First-principles data

[PET-OMAD-S (machine-learned potential)] Zn3InMgCa (space group I4/mmm, #139) (remark: doubtful: the cell and its end members may not have kept one structure): mixing energy relative to CaMg2Zn3 and CaIn2Zn3 in the P4/mmm structure = -9.274 meV per atom